Simulation summary

Calculations on a surface Ti atom (bonded to 3 N, and to O of the adsorbate; 0.7 Å above the adsorbate-free surface's top heavy atom) beside intact adsorbed OH on TiN(111) with a full NH adlayer extending the nitrogen sublattice (θ = 1.08 nm⁻²) with PBEsol ΔSCF on r2SCAN+rVV10 geometries (remark: its lab check passed, but had no case like this; an idealized termination; a bond of the surface opens) yield a Ti 2p3/2 relative binding energy (substrate line set to zero) of 0.86 eV.